Computed values

We ran transition-state theory on r²SCAN+rVV10 on TaCl5 adsorbed on a full inhibitor layer of butanethiol (bound by BuSH → C4H9S* + ½ H2; 6.1 per nm²) on bare W(110) (1.48 nm² cell) (remark: not checked against measurements; with estimated vibrations) and found that its Arrhenius activation energy of molecular desorption (400 °C) is 0.54 eV, its log10 of the prefactor of molecular desorption in s⁻¹ (400 °C) is 16.7, its log10 of the rate constant of molecular desorption in s⁻¹ (250 °C) is 11.4 and its log10 of the rate constant of molecular desorption in s⁻¹ (400 °C) is 12.6. When tetrakis(dimethylamido)hafnium adsorbed on a full inhibitor layer of 1-hexene (bound by BuCHCH2 → C6H11* + ½ H2; 4.4 per nm²), less one molecule per cell, on clean ruthenium (0001) surface (1.57 nm² cell) is calculated with transition-state theory on rev-vdW-DF2//r²SCAN+rVV10 (remark: not checked against measurements; with estimated vibrations), the Arrhenius activation energy of molecular desorption (250 °C) is 0.75 eV, the log10 of the rate constant of molecular desorption in s⁻¹ (150 °C) is 10.1, the log10 of the rate constant of molecular desorption in s⁻¹ (250 °C) is 11.9 and the log10 of the rate constant of molecular desorption in s⁻¹ (350 °C) is 13.0. When MoCl5 adsorbed on a full inhibitor layer of butylphosphonic acid (bound by BuPO3H2 + OH* → PC4H10O3* + H2O; 3.4 per nm²) on OH-terminated a-MoO3 (4.1 OH/nm²) as a model for molybdenum native oxide (1.46 nm² cell) is calculated with transition-state theory on r²SCAN+rVV10 (remark: not checked against measurements; one patch of a glass that a learned potential made; with estimated vibrations), the Arrhenius activation energy of molecular desorption (400 °C) is 1.03 eV, the log10 of the prefactor of molecular desorption in s⁻¹ (400 °C) is 17.4, the log10 of the rate constant of molecular desorption in s⁻¹ (250 °C) is 7.4, the log10 of the rate constant of molecular desorption in s⁻¹ (400 °C) is 9.6 and the log10 of the rate constant of molecular desorption in s⁻¹ (550 °C) is 11.0. When tricarbonyl(trimethylenemethane)ruthenium adsorbed on a full inhibitor layer of 3-hexyne (bound by hexyne → C6H10*; 0.6 per nm²) on disordered RuO2 layer on Ru(0001), with 3.8 OH per nm² (a model of ruthenium's native oxide) (1.57 nm² cell) is calculated with transition-state theory on r²SCAN+rVV10 (remark: not checked against measurements; one patch of a glass that a learned potential made; with estimated vibrations), the Arrhenius activation energy of molecular desorption (250 °C) is 0.90 eV, the log10 of the prefactor of molecular desorption in s⁻¹ (250 °C) is 17.6, the log10 of the rate constant of molecular desorption in s⁻¹ (150 °C) is 6.9, the log10 of the rate constant of molecular desorption in s⁻¹ (250 °C) is 8.9 and the log10 of the rate constant of molecular desorption in s⁻¹ (350 °C) is 10.3. We ran transition-state theory on r²SCAN+rVV10 on (1-ethyl-1,4-cyclohexadiene)(ethylbenzene)ruthenium adsorbed on Si(100)-2×1:Cl, with a single Cl on every dimer atom (1.18 nm² cell) (remark: not checked against measurements; an electron probably moves on adsorption; crowded by its periodic images) and found that its Arrhenius activation energy of molecular desorption (250 °C) is 0.62 eV, its log10 of the prefactor of molecular desorption in s⁻¹ (250 °C) is 18.1, its log10 of the rate constant of molecular desorption in s⁻¹ (150 °C) is 10.6, its log10 of the rate constant of molecular desorption in s⁻¹ (250 °C) is 12.0 and its log10 of the rate constant of molecular desorption in s⁻¹ (350 °C) is 13.0. When trimethylindium adsorbed on a full inhibitor layer of (dimethylamino)trimethylsilane (bound by SiMe3(NMe2) + H* → SiC3H9* + C2H7N; 2.5 per nm²), less one molecule per cell, on a-HfO2 slab with 6.7 surface OH per nm² (1.19 nm² cell) is calculated with transition-state theory on optB88-vdW//r²SCAN+rVV10 (remark: not checked against measurements; one patch of a glass that a learned potential made; with estimated vibrations), the Arrhenius activation energy of molecular desorption (250 °C) is 1.19 eV, the log10 of the rate constant of molecular desorption in s⁻¹ (150 °C) is 5.7, the log10 of the rate constant of molecular desorption in s⁻¹ (250 °C) is 8.4 and the log10 of the rate constant of molecular desorption in s⁻¹ (350 °C) is 10.3. When AlCl3 adsorbed on a full inhibitor layer of (dimethylamino)trimethylsilane (bound by SiMe3(NMe2) → SiC5H14N* + ½ H2; 2.0 per nm²), less one molecule per cell, on clean molybdenum (110) surface (1.54 nm² cell) is calculated with transition-state theory on r²SCAN+rVV10 (remark: not checked against measurements; with estimated vibrations), the Arrhenius activation energy of molecular desorption (250 °C) is 3.03 eV, the log10 of the prefactor of molecular desorption in s⁻¹ (250 °C) is 16.9, the log10 of the rate constant of molecular desorption in s⁻¹ (150 °C) is -19.2, the log10 of the rate constant of molecular desorption in s⁻¹ (250 °C) is -12.3 and the log10 of the rate constant of molecular desorption in s⁻¹ (350 °C) is -7.6. When MoCl5 adsorbed on a full inhibitor layer of octylphosphonic acid (bound by OctPO3H2 + OH* → PC8H18O3* + H2O; 4.1 per nm²), less one molecule per cell, on amorphous SiO2 with 4.1 OH per nm² (1.45 nm² cell) is calculated with transition-state theory on HSE06-D3(BJ)//r²SCAN+rVV10 (remark: not checked against measurements; one patch of a glass that a learned potential made; the reference layer relaxed to a lower form; the slab has a lower form; with estimated vibrations), the Arrhenius activation energy of molecular desorption (400 °C) is 0.73 eV, the log10 of the rate constant of molecular desorption in s⁻¹ (250 °C) is 9.5, the log10 of the rate constant of molecular desorption in s⁻¹ (400 °C) is 11.1 and the log10 of the rate constant of molecular desorption in s⁻¹ (550 °C) is 12.1. We ran transition-state theory on ωB97M-V//r²SCAN+rVV10 on (1-ethyl-1,4-cyclohexadiene)(ethylbenzene)ruthenium adsorbed on unpassivated a-Al2O3 slab without adsorbates (1.11 nm² cell) (remark: not checked against measurements; crowded by its periodic images; includes a rearrangement of the surface; one patch of a glass that a learned potential made) and found that its Arrhenius activation energy of molecular desorption (250 °C) is 1.95 eV, its log10 of the rate constant of molecular desorption in s⁻¹ (150 °C) is -4.3, its log10 of the rate constant of molecular desorption in s⁻¹ (250 °C) is 0.2, its log10 of the rate constant of molecular desorption in s⁻¹ (350 °C) is 3.2 and its log10 of the rate constant of molecular desorption in s⁻¹ (450 °C) is 5.3. We ran transition-state theory on optB88-vdW//r²SCAN+rVV10 on bis(cyclopentadienyl)ruthenium adsorbed on clean iridium (111) surface (1.02 nm² cell) (remark: not checked against measurements; crowded by its periodic images; the adsorbed molecule has a nearly broken bond) and found that its Arrhenius activation energy of molecular desorption (250 °C) is 1.97 eV, its log10 of the rate constant of molecular desorption in s⁻¹ (150 °C) is -5.2, its log10 of the rate constant of molecular desorption in s⁻¹ (250 °C) is -0.7, its log10 of the rate constant of molecular desorption in s⁻¹ (350 °C) is 2.3 and its log10 of the rate constant of molecular desorption in s⁻¹ (450 °C) is 4.5. When bis(ethylbenzene)molybdenum adsorbed on amorphous Si3N4 with 4.3 F and 4.3 NH per nm² (1.16 nm² cell) is calculated with transition-state theory on optB88-vdW//r²SCAN+rVV10 (remark: not checked against measurements; a structure isn't fully relaxed; crowded by its periodic images; one patch of a glass that a learned potential made; the slab has a lower form), the Arrhenius activation energy of molecular desorption (250 °C) is 1.09 eV, the log10 of the rate constant of molecular desorption in s⁻¹ (150 °C) is 4.9, the log10 of the rate constant of molecular desorption in s⁻¹ (250 °C) is 7.4, the log10 of the rate constant of molecular desorption in s⁻¹ (350 °C) is 9.1 and the log10 of the rate constant of molecular desorption in s⁻¹ (450 °C) is 10.3. When bis(ethylcyclopentadienyl)ruthenium adsorbed on a full inhibitor layer of 3-hexyne (bound by hexyne + H* → C6H11*; 2.8 per nm²), less one molecule per cell, on wz-CoO(0001) with 5.7 bridging OH nm⁻², as a model of the native oxide on cobalt (1.40 nm² cell) is calculated with transition-state theory on HSE06-D3(BJ)//r²SCAN+rVV10 (remark: not checked against measurements; with estimated vibrations), the Arrhenius activation energy of molecular desorption (250 °C) is 0.81 eV, the log10 of the rate constant of molecular desorption in s⁻¹ (150 °C) is 8.6, the log10 of the rate constant of molecular desorption in s⁻¹ (250 °C) is 10.5 and the log10 of the rate constant of molecular desorption in s⁻¹ (350 °C) is 11.7. We ran transition-state theory on optB88-vdW//r²SCAN+rVV10 on H2 adsorbed on hydroxylated monoclinic ZrO2(-111), with 4.5 bridging OH per nm², carrying the product of O-H* + Mo(NtBu)2(NMe2)2 → O-Mo(NtBu)2(NMe2)* + HNMe2 (1.33 nm² cell) (remark: not checked against measurements) and found that its Arrhenius activation energy of molecular desorption (250 °C) is 0.02 eV, its log10 of the rate constant of molecular desorption in s⁻¹ (150 °C) is 12.7, its log10 of the rate constant of molecular desorption in s⁻¹ (250 °C) is 12.7, its log10 of the rate constant of molecular desorption in s⁻¹ (350 °C) is 12.8 and its log10 of the rate constant of molecular desorption in s⁻¹ (450 °C) is 12.8. We ran transition-state theory on rev-vdW-DF2//r²SCAN+rVV10 on H2 adsorbed on TiN(111), with a full layer of O in the places of the next N, and H on one O in three, carrying the product of Ru(chd)(CO)3 → Ru(chd)(CO)2* + CO (0.93 nm² cell) (remark: not checked against measurements) and found that its Arrhenius activation energy of molecular desorption (250 °C) is 0.03 eV, its log10 of the rate constant of molecular desorption in s⁻¹ (150 °C) is 12.6, its log10 of the rate constant of molecular desorption in s⁻¹ (250 °C) is 12.7, its log10 of the rate constant of molecular desorption in s⁻¹ (350 °C) is 12.7 and its log10 of the rate constant of molecular desorption in s⁻¹ (450 °C) is 12.7. When bis(ethylcyclopentadienyl)ruthenium adsorbed on a full inhibitor layer of butyl(dimethylamino)dimethylsilane (bound by SiMe2(nBu)(NMe2) → SiC8H20N* + ½ H2; 1.3 per nm²), less one molecule per cell, on bare Cu(111) (1.48 nm² cell) is calculated with transition-state theory on optB88-vdW//r²SCAN+rVV10 (remark: not checked against measurements; with estimated vibrations), the Arrhenius activation energy of molecular desorption (250 °C) is 1.12 eV, the log10 of the rate constant of molecular desorption in s⁻¹ (150 °C) is 4.9, the log10 of the rate constant of molecular desorption in s⁻¹ (250 °C) is 7.5 and the log10 of the rate constant of molecular desorption in s⁻¹ (350 °C) is 9.2. We ran transition-state theory on HSE06-D3(BJ)//r²SCAN+rVV10 on (1-ethyl-1,4-cyclohexadiene)(ethylbenzene)ruthenium adsorbed on a-Si2N2O with mixed termination (1.7 NH2 + 3.4 OH + 3.4 NH per nm²) (1.18 nm² cell) (remark: not checked against measurements; one patch of a glass that a learned potential made; the slab has a lower form) and found that its Arrhenius activation energy of molecular desorption (250 °C) is 0.97 eV, its log10 of the rate constant of molecular desorption in s⁻¹ (150 °C) is 6.7, its log10 of the rate constant of molecular desorption in s⁻¹ (250 °C) is 8.9, its log10 of the rate constant of molecular desorption in s⁻¹ (350 °C) is 10.4 and its log10 of the rate constant of molecular desorption in s⁻¹ (450 °C) is 11.4. We ran transition-state theory on optB88-vdW//r²SCAN+rVV10 on dicarbonyl(cyclopentadienyl)cobalt adsorbed on a full inhibitor layer of (dimethylamino)trimethylsilane (bound by SiMe3(NMe2) → SiC5H14N* + ½ H2; 2.0 per nm²), less one molecule per cell, on clean cobalt (0001) surface (1.47 nm² cell) (remark: not checked against measurements; with estimated vibrations) and found that its Arrhenius activation energy of molecular desorption (250 °C) is 2.74 eV, its log10 of the rate constant of molecular desorption in s⁻¹ (150 °C) is -14.0, its log10 of the rate constant of molecular desorption in s⁻¹ (250 °C) is -7.7 and its log10 of the rate constant of molecular desorption in s⁻¹ (350 °C) is -3.5. When tris(acetylacetonato)ruthenium adsorbed on clean platinum (111) surface (1.67 nm² cell) is calculated with transition-state theory on optB88-vdW//r²SCAN+rVV10 (remark: not checked against measurements; its electronic state is in doubt; the adsorbed molecule has a nearly broken bond), the Arrhenius activation energy of molecular desorption (250 °C) is 2.39 eV, the log10 of the rate constant of molecular desorption in s⁻¹ (150 °C) is -6.8, the log10 of the rate constant of molecular desorption in s⁻¹ (250 °C) is -1.3, the log10 of the rate constant of molecular desorption in s⁻¹ (350 °C) is 2.3 and the log10 of the rate constant of molecular desorption in s⁻¹ (450 °C) is 5.0. We ran transition-state theory on optB88-vdW//r²SCAN+rVV10 on tricarbonyl(trimethylenemethane)ruthenium adsorbed on Si0.5Ge0.5(100), with OH on each dimer's Si and H on its Ge, on alternate sides of the row (1.22 nm² cell) (remark: not checked against measurements; one random arrangement of the alloy) and found that its Arrhenius activation energy of molecular desorption (250 °C) is 0.62 eV, its log10 of the rate constant of molecular desorption in s⁻¹ (150 °C) is 10.1, its log10 of the rate constant of molecular desorption in s⁻¹ (250 °C) is 11.6, its log10 of the rate constant of molecular desorption in s⁻¹ (350 °C) is 12.5 and its log10 of the rate constant of molecular desorption in s⁻¹ (450 °C) is 13.2. We ran transition-state theory on rev-vdW-DF2//r²SCAN+rVV10 on tetrakis(dimethylamido)hafnium adsorbed on a full inhibitor layer of 3-hexyne (bound by hexyne → C6H9* + ½ H2; 3.2 per nm²), less one molecule per cell, on bare cubic TaN(100), distorted (1.54 nm² cell) (remark: not checked against measurements; its electronic state is in doubt; the ideal slab's distortion is peculiar to this cell; with estimated vibrations) and found that its Arrhenius activation energy of molecular desorption (250 °C) is 0.76 eV, its log10 of the rate constant of molecular desorption in s⁻¹ (150 °C) is 10.0, its log10 of the rate constant of molecular desorption in s⁻¹ (250 °C) is 11.8 and its log10 of the rate constant of molecular desorption in s⁻¹ (350 °C) is 12.9. We ran transition-state theory on HSE06-D3(BJ)//r²SCAN+rVV10 on MoF6 adsorbed on a-InGaZnO4 slab with 6.9 surface OH per nm² (1.16 nm² cell) (remark: not checked against measurements; a lower, reacted state exists; includes a rearrangement of the surface; one patch of a glass that a learned potential made; the slab has a lower form) and found that its Arrhenius activation energy of molecular desorption (250 °C) is 2.09 eV, its log10 of the rate constant of molecular desorption in s⁻¹ (150 °C) is -7.0, its log10 of the rate constant of molecular desorption in s⁻¹ (250 °C) is -2.2, its log10 of the rate constant of molecular desorption in s⁻¹ (350 °C) is 1.0 and its log10 of the rate constant of molecular desorption in s⁻¹ (450 °C) is 3.3.